Computed values

Pb3S2Se (Immm) was studied in DFT-PBEsol, where its enthalpy of formation equals -0.54 eV per atom.
TiAlAs (Fdd2) was studied in PET-OMat-S (machine-learned potential), where its enthalpy of formation equals -0.54 eV per atom.
Within DFT-PBE, BaS (P63/mmc) (remark: doubtful: it includes the strain energy of another functional's geometry) is found to have an enthalpy of formation of -2.01 eV per atom. In the lab, BaS (Fm-3m) shows a formation enthalpy of -111.2 kcal/mol (291 K).
Ti3MoAl8 (Imm2) was studied in PET-OMat-S (machine-learned potential), where its enthalpy of formation equals -0.37 eV per atom.
Within PBE+D3(BJ), a free-standing 2D crystal of TaS2 (R-3m) (1 monolayer) is found to have an enthalpy of formation of -1.03 eV per atom.
Within DFT-PBEsol, PtNiSi2 (Pmc2_1) is found to have an enthalpy of formation of -0.66 eV per atom.
In2GaAsSb2 (P3m1) was studied in DFT-r2SCAN, where its enthalpy of formation equals -0.26 eV per atom.
Within DFT-r2SCAN, LiMgOs2O6 (R32) (remark: doubtful: it includes the strain energy of another functional's geometry) is found to have an enthalpy of formation of -1.56 eV per atom.
ordered InSe0.5S0.5 (R3m) was studied in PBE+D3 (remark: doubtful: it includes the strain energy of another functional's geometry), where its enthalpy of formation equals -0.57 eV per atom.
Within r2SCAN+D3(BJ), ordered AgBr0.25Cl0.75 (P-43m) is found to have an enthalpy of formation of -0.56 eV per atom.
Within SCAN, a free-standing 2D crystal of ordered Sn1.5Ge0.5NBr (remark: doubtful: it includes the strain energy of another functional's geometry) is found to have an enthalpy of formation of -0.12 eV per atom.
HfSnS2Se2 (P2/m) was studied in PBE+D3(BJ), where its enthalpy of formation equals -0.91 eV per atom.
Within DFT-PBE, Sn4S5Se3 (Cm) (remark: doubtful: it includes the strain energy of another functional's geometry) is found to have an enthalpy of formation of -0.27 eV per atom.
MoN (P63/mmc) was studied in DFT-r2SCAN (remark: doubtful: it includes the strain energy of another functional's geometry), where its enthalpy of formation equals -0.50 eV per atom. Experimentally, MoN (phase not stated) has a formation enthalpy of -70 kJ/mol, or -0.363 eV/atom.
tetragonal WO3 (P4/ncc) was studied in DFT-PBE (remark: doubtful: it includes the strain energy of another functional's geometry), where its enthalpy of formation equals -2.15 eV per atom. In the lab, WO3 (monoclinic, P21/c) shows a formation enthalpy of -842.7 kJ/mol (298 K).
Sc2AlN3 (P-3m1) was studied in DFT-PBE, where its enthalpy of formation equals -1.62 eV per atom.
Within AM05, Sn2GeSi (R3m) (remark: doubtful: it includes the strain energy of another functional's geometry) is found to have an enthalpy of formation of 0.18 eV per atom.
CaMgSi2O6 (R-3) was studied in MACE-MPA-0 (machine-learned potential), where its enthalpy of formation equals -2.92 eV per atom. Experimentally, CaMgSi2O6 (diopside, C2/c) has a formation enthalpy of -3206.2 kJ/mol (298 K).
Within SevenNet-l3i5 (machine-learned potential), Hf4Zr3ScSi4Ge4 (Cm) is found to have an enthalpy of formation of -0.79 eV per atom.
ordered In0.75Al0.125Ga0.125Se (P-42m) was studied in DFT-r2SCAN (remark: doubtful: it includes the strain energy of another functional's geometry), where its enthalpy of formation equals -0.61 eV per atom.
ScNbSi (Fmmm) was studied in DFT-r2SCAN, where its enthalpy of formation equals -0.66 eV per atom.
ordered AlGaMg0.5Zn0.5O4 (Imm2) was studied in r2SCAN+rVV10, where its enthalpy of formation equals -2.68 eV per atom.
Within DFT-PBE, Ta2WMo2 (C2/m) is found to have an enthalpy of formation of -0.10 eV per atom.
Within DFT-PBEsol, TiTaC2 (P2/m) is found to have an enthalpy of formation of -0.86 eV per atom.
Within PET-OMAD-S+D3(BJ) (machine-learned potential), a free-standing 2D crystal of Sn3SeS5 (R3) (1 monolayer) is found to have an enthalpy of formation of -0.43 eV per atom.
A sheet of WMoTe3S was studied in DFT-PBE, where its enthalpy of formation equals -0.29 eV per atom.
Within DFT-PBE, ordered CdTe0.25S0.25Se0.5 (Cm) is found to have an enthalpy of formation of -0.56 eV per atom.
Within DFT (LDA), ordered Sn0.5Ge0.5Se2 (P2/m) (remark: doubtful: it includes the strain energy of another functional's geometry) is found to have an enthalpy of formation of -0.23 eV per atom.
Ti2CS MAX phase was studied in DFT-r2SCAN, where its enthalpy of formation equals -1.47 eV per atom.
rock salt ScN (Fm-3m) was studied in LAK (remark: doubtful: it includes the strain energy of another functional's geometry), where its enthalpy of formation equals -2.11 eV per atom. As measured, ScN (Fm-3m) has a formation enthalpy of -75 kcal/mol, or -1.63 eV/atom (298 K).
IrPt3 (Pm-3m) was studied in DFT-PBEsol, where its enthalpy of formation equals 0.08 eV per atom.
Within DFT-PBEsol, WVO4 (Cmmm) (remark: not the ground state) is found to have an enthalpy of formation of -2.22 eV per atom.